Calculated properties

compound & system & theory & remark & result \\
\hline
As on Si's site near the interface of SiO2 on Si0.75Ge0.25(001) strained to Si & 1.2 Å into the amorphous SiO2 from interface 1, at a site bonded to 4 O & DFT-r2SCAN & one site in one model; includes a wider rearrangement of the stack; the defect moves or rebonds away from this site; the same calculation in HSE06 missed its lab check & thermodynamic charge transition level ε(0/-1) referenced to the Si$_{0.75}$Ge$_{0.25}$ valence band maximum 0.18 eV \\
In on Si's site with added H near the interface of pseudomorphic Si0.75Ge0.25 on Si(001) & in the Si$_{0.75}$Ge$_{0.25}$, 3.4 Å away from interface 1 & DFT-HSE06 & one site in one model; one charge is only metastable; the passivant doesn't stay bonded at the defect; this method missed its lab check & thermodynamic charge transition level ε(0/-2) referenced to the Si$_{0.75}$Ge$_{0.25}$ valence band maximum 1.20 eV \\